DFT results

formula; symmetry; functional; remark; energy of the lowest plasmon for the best-conducting or the mean polarisation [eV]
AlB2-type thorium disilicide; -; r2SCAN, for the best-conducting or the mean polarisation; above a zero of ε1 at 3.50 eV that is too damped to count; 15.60
orthorhombic CsTh2Te6; Amm2; r2SCAN+rVV10, for the best-conducting or the mean polarisation; above a zero of ε1 at 2.18 eV that is too damped to count; 11.79